Computed values

1. Zr (space group P63/mmc), slip by 1/3[-12-10] on (10-10), under 2% tensile biaxial strain in the plane: r2SCAN length of the slip vector, b 3.310 Å
2. vapor-phase SiCl2 insertion into a bond of SiCl4 producing Si2Cl6: transition-state theory with Eckart tunneling on CCSD(T)//ωB97X-D3(BJ) (remark: the same calculation in ωB97M-V missed its lab check on rates; may be far slower at low pressure) log10(k∞/cm³ molecule⁻¹ s⁻¹) at 100 °C -23.5, log10(k∞/cm³ molecule⁻¹ s⁻¹) at 200 °C -21.6, log10(k∞/cm³ molecule⁻¹ s⁻¹) at 300 °C -20.4, log10(k∞/cm³ molecule⁻¹ s⁻¹) at 400 °C -19.5
3. reaction Ti(CH3CH(CH3)O)2* → Ti(CH3CH(CH3)O)* + CH3CH(CH3)O* on Al-terminated Al3Ti(110): r²SCAN+rVV10//rev-vdW-DF2 (remark: the same calculation in rev-vdW-DF2 missed its lab check; may include the slab's own magnetism; the program warned about an electronic state) activation energy from the adsorbed reactant 1.20 eV
4. α-cristobalite SiO2(101) with 4.9 single silanols per nm², reaction O-Sn(NMe2)3* + H2O → O-Sn(NMe2)2(OH)* + HNMe2 (co-reactant's ligand exchange; following O-H* + Sn(NMe2)4 → O-Sn(NMe2)3* + HNMe2; the grafted Sn is bonded to one O of the surface), 1.63 nm² cell: r²SCAN+rVV10 (remark: not checked against measurements) adsorption energy prior to reaction, negative for binding -0.78 eV, reaction energy ΔE, separated reactants → separated products -0.11 eV, reaction energy at the most stable site found, from separated reactants to separated products -0.32 eV, E_rxn with the gaseous product still adsorbed, relative to the separated reactants -0.90 eV, energy needed to release the adsorbed product into the gas phase 0.80 eV
5. Sn5Na (space group P-421m), crystal structure from r2SCAN: r2SCAN ballistic conductance per unit area across the (001) plane 0.0338 ×10¹⁵ S/m², ballistic conductance per unit area across the (100) plane 0.277 ×10¹⁵ S/m², ballistic conductance per unit area across the (110) plane 0.324 ×10¹⁵ S/m², ballistic conductance per unit area across the (101) plane 0.230 ×10¹⁵ S/m², ballistic conductance per unit area across the (111) plane 0.293 ×10¹⁵ S/m²
6. two-atom system of uncharged C and Ag in free space, for the lowest-energy unrestricted determinant found: scalar-relativistic PBE0 (remark: unlike r2SCAN's) net number of unpaired electrons at 1 Å 1
7. the reaction Ir(cyclo[C(CH2)CHCHCHCH])(chd)* → Ir(chd)* + cyclo[C(CH2)CHCHCHCH]* on Ir(111), chd: 1,3-cyclohexadiene: r²SCAN+rVV10//rev-vdW-DF2 (remark: this method puts whole depositions too far uphill) ΔE_rxn (species adsorbed separately) -0.70 eV
8. wurtzite GaN (space group P63mc), interstitial Mo: r2SCAN net atomic charge of Mo from Bader analysis, defect charge state +4 1.64 e, net atomic charge of Mo from Bader analysis, defect charge state +3 1.46 e, net atomic charge of Mo from Bader analysis, defect charge state +2 1.14 e, net atomic charge of Mo from Bader analysis, defect charge state +1 0.77 e
9. rock-salt MgO with 2 Be for Mg in 16 formula units, one quasi-random cell, (001) film at -1% biaxial strain, space group P1, pseudocubic axes a ≤ b: LDA (remark: not checked against measurements; includes local shifts around the defects) polar displacement parallel to a averaged over magnesium sites 0.022 Å, b component of the average Mg polar displacement 0.007 Å, mean Mg polar displacement along the c axis 0.028 Å, formal-charge ionic polarization 18.3 μC/cm2
10. AuAl2 (space group Fm-3m), F trapped at a vacancy of Al, F next to 1 Al: r2SCAN (remark: not checked against measurements; it has a very soft mode at the vacancy, so its vibrations are rough) ZPE-corrected binding energy of interstitial fluorine to the vacancy (positive for attraction) 0.83 eV
11. aqueous conversion of [In(C6H5O7)(OH)(H2O)2]⁻ (octahedral, singlet, ligand bound by 1 alcohol OH and 2 carboxyl O, protonated at coordinated alcohol O) to [In(C6H5O7)(OH)(H2O)3]⁻ (capped trigonal prismatic, singlet, ligand bound by 1 alcohol OH and 2 carboxyl O, protonated at coordinated alcohol O), balanced by liquid water; ligand, in any protonation state: citrate: ωB97M-V/SMD//B3LYP-D4 with 12 explicit outer waters and a learned potential's vibrations (remark: not checked against measurements; unsure by about 10 kJ/mol) standard Gibbs energy difference (products − reactants) at 25 °C 18.0 kJ mol⁻¹
12. Cl adatom on Si-terminated CoSi2(100) (fluorite structure), one per surface cell, in-plane cell area 113 Å²: PBEsol + Boltzmann transport (remark: the same calculation in r2SCAN missed its lab check on pure metals; the bare face reconstructs in this cell) diffusivity of surface scattering, 1 - p (0 if perfectly specular) 0.664, one surface's contribution to (ρ − ρ0)d in a thick film 10.98 μΩ cm nm, σd (diffuse scattering, per defect) 3.2 Å², defect contribution to resistivity times film thickness, relative to the clean surface and normalized to 1 defect/nm² 0.53 μΩ cm nm
13. amorphous Ga2O3, Ga atom (bonded to 5 O; 3.37 Å from the defect) at an O vacancy holding two H (charge 0; as two H on metals; the missing O was bonded to 3 Ga; nearest metals Ga at 1.7 Å, Ga at 1.9 Å, Ga at 2.1 Å, Ga at 2.9 Å and Ga at 3.2 Å): HSE06 on r²SCAN geometries (remark: such values missed their lab check; a learned potential made the glass) quadrupole interaction constant C_Q of the ⁷¹Ga nucleus 24.2 MHz
14. antipolar orthorhombic (Pbca) HfO2 with Sr on 3.12% of the cation sites and compensating vacancies on 1.56% of the O sites, clamped to the polar phase's (111) plane at -3% biaxial strain, in its own lowest orientation, one quasi-random Hf31SrO63 cell: PBEsol (remark: not checked against measurements) pseudocubic short-axis length 4.951 Å, pseudocubic lattice parameter bpc, with apc ≤ bpc ≤ cpc 5.025 Å, largest of the three pseudocubic cell lengths 5.172 Å
15. Zn2V3N (space group P4132), crystal structure from r2SCAN: LAK + Boltzmann transport with a constant mean free path (remark: not checked against measurements) relative resistivity change in a transverse magnetic field (orbital effect, averaged over three axes, B times mean free path of 100 T nm) 4.5 %, relative resistivity change in a transverse magnetic field (orbital effect, averaged over three axes, B times mean free path of 1000 T nm) 120 %, three-axis-averaged longitudinal orbital magnetoresistance at Bλ = 100 T·nm 2.7 %, three-axis-averaged longitudinal orbital magnetoresistance at Bλ = 1000 T·nm 43 %
16. Cl at the bcc Mo Σ9 (221)[1-10] symmetric tilt GB, 1 solute atom per 0.89 nm²: r2SCAN (remark: only its sign was checked against measurements) change in Griffith work of interfacial separation per solute atom (Rice-Wang, negative if embrittling), solute kept at the site where cleavage finds it -3.98 eV, ΔW_sep (solute at its as-cleaved surface site) -0.71 J/m^2
17. the gas-phase dissociative ionization e⁻ + IrOCl → IrCl⁺ + O + 2 e⁻: r²SCAN-D4//ωB97X-D3(BJ) (remark: not checked against measurements) thermochemical threshold at 0 K 14.59 eV
18. In2Pt (space group Fm-3m): TASK (remark: not checked against measurements) ballistic conductance per unit area across the (001) plane 0.795 ×10¹⁵ S/m², ballistic conductance per unit area across the (110) plane 0.761 ×10¹⁵ S/m², ballistic conductance per unit area across the (111) plane 0.798 ×10¹⁵ S/m², orientation-averaged ballistic conductance per unit area 0.784 ×10¹⁵ S/m²
19. amorphous In-Zn oxide (In:Zn = 2:1), In atom (bonded to 4 O; 3.36 Å from the defect) at interstitial H (charge -1; as H on metal; nearest metals In at 1.9 Å, In at 1.9 Å, In at 3.0 Å, In at 3.1 Å and In at 3.4 Å): LAK on r²SCAN geometries (remark: such values missed their lab check, which had only other elements; a learned potential made the glass; the structure isn't a minimum in HSE06; usually not the lowest form at this charge) ¹¹⁵In quadrupolar coupling constant C_Q -229 MHz
20. alumina (Al2O3) (space group R-3c), corundum-type, under pure shear stress along [1-100] on (0001): r2SCAN linear-elastic shear modulus 151 GPa
21. CrB-type scandium monosilicide (space group Cmcm), r²SCAN geometry, c < a < b setting: r2SCAN ballistic conductance per unit area across the (111) plane 0.609 ×10¹⁵ S/m²
22. gas-phase dissociation Ru(Me-amd)2(CO)2 → Ru(Me-amd)(CO)2 + Me-amd, Me-amd: N,N'-dimethylacetamidinato: PBE0-D3(BJ)//ωB97X-D3(BJ) (remark: not checked against measurements) dissociation energy at 0 K 2.96 eV
23. gaseous triisopropoxyborane (B(OiPr)3), O atom (bonded to B and C; one of 3 alike), free gas-phase molecule: RPBE ΔSCF on r²SCAN+rVV10 geometries O 1s ionization potential (IP, relative to vacuum, aligned to one experimental line) 537.52 eV, O 1s BE shift from O with 2 bonded H neighbors in H2O vapor -2.38 eV
24. IrCl3(ad) + SiCl3(ad) → IrCl2(ad) + SiCl4(ad) on IrSi(011) (Si termination, b < a < c): harmonic transition-state theory on RPBE//rev-vdW-DF2 (remark: a bond is so stretched that an adsorbate may be little more than its pieces; the barrier may be far too high, as the path may not begin at the reactant's lowest pose; the path may not begin at the reactant's pose; further bonds break past the saddle) 200 °C forward rate constant per site at unit coverages, log10(k/s⁻¹) -6.3, 300 °C forward rate constant per site at unit coverages, log10(k/s⁻¹) -3.1, 400 °C forward rate constant per site at unit coverages, log10(k/s⁻¹) -0.8
25. AlH2Cl adsorbed on Al/Sc-terminated Al3Sc(111): rev-vdW-DF2 (remark: this method missed its lab check; some starts fell apart, so it may be short-lived) energy of adsorption (negative = exothermic) -1.72 eV, ΔEf (vs. Al(s), HCl(g), H2(g)) -1.90 eV
26. BCl3(NH3)⁺ → NH3⁺ + BCl3 (gas phase): ωB97M-V//ωB97X-D3(BJ) (remark: not checked against measurements) dissociation energy at 0 K 1.09 eV
27. interstitial O in a stack of amorphous HfO2 between TiN(001) electrodes, 3.2 Å inside the electrode from interface 1, 8.6×10¹³ per cm²: r2SCAN (remark: one site in one model; not checked against measurements) E_f at the electrode's EF (O2 molecule reference) 1.59 eV
28. TMGa/W(110) (clean surface), associative (non-dissociative) adsorption at 0.88 nm⁻²: RPA@PBEsol//r²SCAN+rVV10 (remark: not checked against measurements; at best metastable, as a reacted form is lower in r2SCAN+rVV10) adsorption energy, defined as E(adsorbate/surface) − E(surface) − E(free adsorbate) -1.49 eV
29. Mo3Al (space group Pm-3n), interstitial O: RPBE (remark: not checked against measurements) E_f − E_f,min for O sites, Mo-rich limit bounded by zero native defect formation energy 0.00 eV, E_f − E_f,min for O sites, Al-rich limit bounded by zero native defect formation energy 0.00 eV, formation energy relative to the most stable O site, at the midpoint of the chemical potential range 0.00 eV
30. L12 Pt3Y: r²SCAN + Boltzmann transport with electron-phonon scattering (remark: this method missed its lab check) phonon-limited electrical resistivity at 295 K 14.2 μΩ cm, electron mean free path λ at 295 K, from the ρλ product and the phonon-limited resistivity 7.66 nm
31. Mo in place of one Co atom 0.9 Å below the Co/Si-terminated CoSi(100) surface: r²SCAN+rVV10 on rescaled rev-vdW-DF2 geometries (remark: the same calculation in rev-vdW-DF2 missed its lab check on pure metals; the slab may have a lower magnetic state) energy of the impurity at this site relative to the same kind of site 4.3 Å deep (negative means more stable here) -1.05 eV
32. gas-phase dissociative ionization e⁻ + GaH2(NMe2) → GaH(NMe2)⁺ + H + 2 e⁻: B2GP-PLYP-D3(BJ)//ωB97X-D3(BJ) (remark: not checked against measurements) thermochemical threshold at 0 K 9.91 eV